Formula & Space group & Method & Absorption of a small sphere in water (400 to 700 nm) [μm²/μm³] & Absorption of a small sphere in water (700 to 1350 nm) [μm²/μm³] \\
\hline
Al$_2$Pt$_5$Y & No. 139 & DFT-r2SCAN & 11 & 4.6 \\